DFT results

Compound  Case  Theory  qB(reacting Ru, TS) from Bader charge analysis [e]  qB(reacting C, TS) from Bader charge analysis [e]  qB(reacting H, TS) from Bader charge analysis [e]
bare Ru(0001)  reaction HfCp(NMe2)3 → C11H22HfN3* + H* (by C-H scission; HfCp(NMe2)3 = (cyclopentadienyl)tris(dimethylamido)hafnium) at a full inhibitor layer of thiophene (bound by thiophene → C4H4S*; 2.5 per nm²), 1.57 nm² cell  r2SCAN+rVV10  0.08  0.40  -0.12